First-principles data

We ran r2SCAN with HSE06 band edges on Cr on Zn's site in ZnInGaO4 (R3m) (remark: the carriers may be the host's own; a charge may not be stable; a further charge may be stable; this method missed its lab check) and found that its highest stable charge is 4 e.